DFT results

MgIn₂Te₂O₁₀ (space group P4₂/mnm, tetragonal) / HSE06+D3 / net magnetic moment μ: 0.0 μB/atom
GaSbO₄ (space group P4̄2₁m, tetragonal) / DFT-r2SCAN / electronic dielectric permittivity εel (r2SCAN meta-GGA): 4.27
Ti–vacancy complex in HfO₂ with the vacancy on an adjacent fourfold site at Δμ(O) = −3 eV / VASP (PBEsol, Makov-Payne) / relaxation energy of the first added electron: 1.00 eV / photoionization energy of the first trapped electron: 2.70 eV
EuCd2Sb2 (space group P-3m1), U: 5, valence: 2 / r²SCAN+U, with Eu²⁺ and U = 5 eV / Eg (r2SCAN+U, 4f electrons included): 0.17 eV
LaRe₂ (space group Fd3̄m, cubic), (110) surface plane / DFT-PBE / surface energy γ: 1.4 J/m²
CoAl₃O₆ (space group Pc, monoclinic), (111̄) surface plane, no spin / DFT-r2SCAN / surface energy γ: 1.9 J/m²
SnS:Na ([Na] = 10^18.56 cm⁻³, growth temperature 300 °C, anion share 1) / HSE (33% exact exchange) defect energies in mass action (remark: an upper limit) / common logarithm of the compensating charge per cubic centimetre: 12
WS₂:Nb ([Nb] = 10^20.27 cm⁻³, growth temperature 900 °C, anion share 0.4) / VASP (PBEsol with hybrid band edges) / log10 of the hole concentration in cm⁻³: 19.41 / acceptor level above the valence band maximum: 0.186 eV / base-10 logarithm of the equilibrium solubility in cm⁻³: 20.28 / chemical potential excess over saturation: -0.00830 eV